Crystal; Space group; Case; Functional; Remark; Result
cubic SrS(100) covered by hexagonal Tm(0001); -; -; r²SCAN+rVV10; this method failed a lab check: work of separation; work of separation 1.04 J/m²
single-layer ZrS2 contacted by IrO2(110); -; -; r²SCAN+rVV10 with HSE06 band edges; this method failed a lab check: a barrier's change between two contacts, against spectra; "electron barrier 0.853 eV; hole barrier 1.13 eV"
W4Re; I4/mmm; -; GGA-PBEsol; -; volume 15 Å³/atom
hexagonal NbN(10-10) covered by rutile RuO2(110); -; -; r²SCAN+rVV10; -; "work of separation 1.39 J/m²; shortest distance across 2.07 Å; contact potential -0.0144 eV"
orthorhombic OsP2(010) covered by cubic BeSe(110); -; -; r²SCAN+rVV10; -; "work of separation 1.59 J/m²; shortest distance across 2.15 Å; interface dipole 0.109 eV"
Pnnm NiSb2(101) on F-43m AlSb(110); -; -; r²SCAN+rVV10; this method failed a lab check: work of separation; work of separation 0.970 J/m²
tetragonal BaTiO3(110) covered by fcc Pt(110), lattice match 2; -; -; r²SCAN+rVV10; this method failed a lab check: work of separation; work of separation 1.57 J/m²
Tl3Sr2YO8; P2_1/m; -; r²SCAN; -; "shear modulus 51 GPa; Young's modulus 133 GPa"
tetragonal SmSF(001) covered by fcc Pt(100); -; -; r²SCAN+rVV10; this method failed a lab check: work of separation; work of separation 2.23 J/m²
cubic Cu3NbSe4(110) covered by tetragonal ZnF2(100); -; -; r²SCAN+rVV10; -; "work of separation 0.584 J/m²; shortest distance across 1.91 Å; interface dipole 0.506 eV"
single-layer Sb2Te3 contacted by NbS2; -; -; r²SCAN+rVV10; -; "unrelaxed work of separation 0.348 J/m²; spacing 3.21 Å; work function of the contact 6.29 eV; change of vacuum level on adding the sheet -1.26 eV"
SnSe(100) [Pnma] on an orthorhombic Ag2BaSnSe4(010) substrate; -; -; r²SCAN+rVV10 with HSE06 band edges; -; "valence offset (film less substrate) 0.203 eV; conduction offset (film less substrate) 0.313 eV"
hexagonal Ru(10-10)/hexagonal AlN(10-10) interface, lattice match 2; -; -; r²SCAN+rVV10 with HSE06 band edges; this method failed a lab check: a barrier's change between two metals on one substrate; "electron barrier 3.10 eV; hole barrier 2.54 eV"
hexagonal GaN(10-10) covered by wolframite InNbO4(010); -; -; r²SCAN+rVV10; -; "work of separation 2.22 J/m²; shortest distance across 1.91 Å; interface dipole -0.728 eV"
rhombohedral B(10-11) covered by monoclinic Pd5B2(201), lattice match 2; -; -; r²SCAN+rVV10; -; shortest distance across 1.76 Å
cubic SrS(100) covered by Mn5Si3-type Y5Si3(10-10); -; -; r²SCAN+rVV10; this method failed a lab check: work of separation; work of separation 0.971 J/m²
cubic CaS(100) covered by cubic AlAs(100); -; -; r²SCAN+rVV10; -; "work of separation 0.947 J/m²; shortest distance across 2.38 Å; interface dipole 1.99 eV"
In on ZnS(110); -; -; r²SCAN; -; interface energy -0.0458 J/m²
olivine-type Ca2GeO4(101) covered by orthorhombic CaSO4(100); -; -; r²SCAN+rVV10; -; "work of separation 1.06 J/m²; shortest distance across 2.24 Å; interface dipole 2.12 eV"
rhombohedral Al2O3(11-23) covered by hexagonal Ru(10-11), lattice match 2; -; -; r²SCAN+rVV10; -; "shortest distance across 2.13 Å; interface dipole 1.23 eV"
Al13Ti3O21; P-3; -; r²SCAN; -; "density 4.16 g/cm³; energy above competing phases 47 meV/atom; cohesive energy 6.36 eV/atom; states at Fermi level 0.08 per eV per atom"
orthorhombic Na2PtO2(001) covered by hexagonal MoS2(0001); -; -; r²SCAN+rVV10; -; "work of separation 0.455 J/m²; shortest distance across 2.86 Å; interface dipole 1.72 eV"
Pt3InSn; R-3m; -; r²SCAN; -; "density 14.25 g/cm³; cohesive energy 5.06 eV/atom; states at Fermi level 0.279 per eV per atom"
orthorhombic NaAlF4(010) covered by tetragonal MgF2(110); -; -; r²SCAN+rVV10; -; "work of separation 0.264 J/m²; shortest distance across 2.36 Å; interface dipole 0.0876 eV"
Pm-3m FeCo(110) on Fm-3m Li2S(111), fit 2; -; -; r²SCAN+rVV10; this method failed a lab check: work of separation; work of separation 0.765 J/m²
cubic SrO(100) covered by C15 YNi2(100); -; -; r²SCAN+rVV10; -; "shortest distance across 2.09 Å; interface dipole 3.07 eV"
In0.5625Ga0.4375As/In0.125Al0.875As0.6875Sb0.3125 on a (001) InP substrate; -; -; HSE06 + spin-orbit coupling; -; "electron barrier from the first layer into the second 0.885 eV; hole barrier from the first layer into the second 0.0980 eV; calculated first layer's gap 0.601 eV; calculated second layer's gap 1.58 eV"
corundum-type Mg4Nb2O9(0001) covered by hexagonal Co(0001); -; -; r²SCAN+rVV10; this method failed a lab check: work of separation; work of separation 0.846 J/m²
InAs/In0.1875Al0.8125As0.1875Sb0.8125 on a (001) In0.875Al0.125As substrate; -; -; HSE06 + spin-orbit coupling; -; "electron barrier from the first layer into the second 1.29 eV; hole barrier from the first layer into the second -0.257 eV; calculated first layer's gap 0.308 eV; calculated second layer's gap 1.35 eV"
Hf2TiHg3B4; P-3m1; (0001)-oriented surface; GGA-PBEsol; -; work function 4.4 eV
rock-salt NaI(100) on a tetragonal Ca2ZnN2(001) substrate; -; -; r²SCAN+rVV10 with HSE06 band edges; -; "valence offset (film less substrate) -3.35 eV; conduction offset (film less substrate) -0.485 eV"
P63/mmc MoS2(0001) on R-3m Bi2Se3(0001); -; -; r²SCAN+rVV10 with HSE06 band edges; -; "valence offset (film less substrate) 0.212 eV; conduction offset (film less substrate) 1.44 eV"